TM gives Al3Ga5Sb7As (Pm, no. 6) (remark: doubtful: it includes the strain energy of another functional's geometry) an energy relative to the composition-weighted average of Ga5Al3Sb8 and Ga5Al3As8 in their Amm2 forms of 16.90 meV atom⁻¹.
TM gives Al3Ga5Sb4As4 (Amm2, no. 38) (remark: doubtful: it includes the strain energy of another functional's geometry) an energy relative to the composition-weighted average of Ga5Al3Sb8 and Ga5Al3As8 in their Amm2 forms of 33.33 meV atom⁻¹.